Task: estimate the r²SCAN+rVV10 result for the reaction O-SiH2(NHtBu)* + H2O → O-SiH2(OH)* + tBuNH2 (co-reactant's ligand exchange; following O-H* + SiH2(NHtBu)2 → O-SiH2(NHtBu)* + tBuNH2; the grafted Si is bonded to one O of the surface) on amorphous InGaZnO4 with 6.9 OH per nm² (1.16 nm² cell) (remark: one patch of a glass that a learned potential made).
Answer: ΔZPE‡ (transition state minus adsorbed state) -0.05 eV, ZPE correction to the transition state energy, referenced to the separated reactants 0.07 eV, ZPE contribution to the adsorption energy of the precursor state before reaction 0.12 eV and change in zero-point energy from the separated reactants to the separated products 0.10 eV

Task: estimate the PBEsol at r²SCAN's lattice result for a nearest-neighbor C<sub>Si</sub>–Cu<sub>i</sub> pair in low quartz (SiO<sub>2</sub>) (charge +2, C1 symmetry, local vibrational mode: the highest of 2) (remark: its lab check passed, but had no case like this).
Answer: harmonic wavenumber 1516 cm-1